DFT results

Compound; Symmetry; System; Method; Remark; Result
alpha-Al2O3; -; N_O–Ga_Al pair, q = +2, S = 1/2, approximately C1 symmetry; DD-PBE0 on HSE06 geometries; -; "total net spin on aluminum atoms 0.02 electrons; total net spin on gallium atoms 0.00 electrons; total net spin on nitrogen atoms 0.75 electrons; total net spin on oxygen atoms 0.23 electrons"
rutile SnO2; P4_2/mnm, No. 136; Al_Sn–Al_Sn pair, Q = -1, S = 1/2, point group ~Cs; HSE06 hybrid DFT; -; "total net spin on aluminum atoms -0.01 electrons; total net spin on oxygen atoms 1.02 electrons; total net spin on tin atoms -0.01 electrons"
wurtzite AlN; P63mc; C on N's site next to C on N's site, charge +3, spin 1/2, about Cs symmetry; DD-PBE0 on HSE06 geometries; -; "total net spin on aluminum atoms 0.25 electrons; total net spin on carbon atoms 0.62 electrons; total net spin on nitrogen atoms 0.13 electrons"
C; Fd-3m, No. 227; Mg_C–Al_C pair, Q = 0, S = 1/2, point group ~Cs; PBEsol on HSE06 geometries; -; "total net spin on aluminum atoms 0.04 electrons; total net spin on carbon atoms 0.95 electrons; total net spin on magnesium atoms 0.01 electrons"
α-quartz GeO2; P3_121, No. 152; Si_Ge–Al_Ge pair, q = 0, S = 1/2, approximately C1 symmetry; DD-PBE0 on HSE06 geometries; HSE06, which gave the structure, may spread the hole too far; "total net spin on aluminum atoms -0.01 electrons; total net spin on germanium atoms -0.01 electrons; total net spin on oxygen atoms 1.02 electrons; total net spin on silicon atoms 0.00 electrons"
cubic Y2O3; -; Al_Y center, defect charge +2, spin quantum number 1, Y lattice site coordinated to 6 O, ⟨d⟩ = 2.28 Å, point symmetry approx. C2; HSE06 hybrid DFT; -; "total net spin on aluminum atoms -0.01 electrons; total net spin on oxygen atoms 2.07 electrons; total net spin on yttrium atoms -0.06 electrons"
monoclinic ZrO2; P2_1/c, No. 14; N_O–Al_Zr pair, net charge -1, electron spin 1/2, host O site with 3 bonds to Zr averaging 2.09 Å, symmetry close to C1; r2SCAN on HSE06 geometries; this charge is never the stable one; "total net spin on aluminum atoms -0.01 electrons; total net spin on nitrogen atoms 0.87 electrons; total net spin on oxygen atoms 0.14 electrons; total net spin on zirconium atoms -0.01 electrons"
monoclinic HfO2; P21/c; Al on Hf's site next to S on O's site, charge 0, spin 1/2, on the O site with 3 Hf at a mean 2.08 Å, about C1 symmetry; DD-PBE0 on HSE06 geometries; this charge is never the stable one; "total net spin on aluminum atoms 0.00 electrons; total net spin on hafnium atoms 0.05 electrons; total net spin on oxygen atoms 0.48 electrons; total net spin on sulfur atoms 0.47 electrons"